r2SCAN+rVV10 gives TiO(OH)2 (Amm2) a crystal density of 3.18 g/cm^3 and a cohesive energy per atom of 5.17 eV per atom. DFT-r2SCAN gives PaTc2Si2 (I4/mmm) a crystal density of 9.49 g/cm^3, a cohesive energy per atom of 6.26 eV per atom and a DOS at the Fermi level of 1.155 per eV per atom. r2SCAN+rVV10 predicts that ZnWO4 (P2/c) has a frequency of the lowest-lying optical mode of 91 cm⁻¹, a highest optical phonon frequency for q → 0 including the nonanalytic term of 906 cm⁻¹ and a total width of the hyperbolic bands of 616 cm⁻¹. the Bethe-Salpeter equation (on r2SCAN's bands, from HSE06's gap) predicts that Sr8Al12O21Te2 (Pm) (gap: HSE06) has an energy of the lowest optically active exciton (with E_g from HSE06) of 2.44 eV. DFT-r2SCAN gives K3AgSe2 (R-3c) an ε_inf of 3.51. r2SCAN+rVV10 gives PbS (Cmcm) a frequency of the lowest-lying optical mode of 26 cm⁻¹ and a highest optical phonon frequency for q → 0 including the nonanalytic term of 269 cm⁻¹. DFT-r2SCAN gives Y2O2S (P6_3/mmc) a cell volume per atom of 16.5 Å^3/atom. r2SCAN+rVV10 predicts that AgBiI4 (Imma) has a cell volume per atom of 38.0 Å^3/atom. DD-r2SCANH with spin-orbit coupling predicts that Ge2ON2 (Cmc2_1) has an energy by which the lowest direct gap exceeds the band gap with the DD-r2SCANH functional of 0.17 eV. DFT-PBEsol predicts that HfTi2 (P6/mmm) has a crystal density of 8.31 g/cm^3 and a DOS at the Fermi level of 0.91 per eV per atom. DFT-r2SCAN predicts that LiCaPdGe (Pnma) has an enthalpy of formation of -0.56 eV per atom. linear response in PBEsol predicts that RhPb2 (I4/mmm) has an electron-phonon interaction constant λ of 1.61. r2SCAN+rVV10 with independent particles and HSE06's gap, at long wavelengths gives Sn3Mo4Te8Cl6 (P312) an IPA birefringence Δn(0) in the static limit of 0.659 and a static refractive index in the independent-particle approximation of 3.07. DFT (LDA) gives Li3Al2Nb3O12 (R3) a theoretical band gap of 3.22 eV. r2SCAN+rVV10 predicts that Ga4GeS4 (I-4) (remark: without LO-TO splitting) has a highest optical phonon frequency at Γ of 347 cm⁻¹. DFT-r2SCAN gives Pt2CuGe3 (P-4m2) a total magnetic moment per atom of 0.00 μB/atom.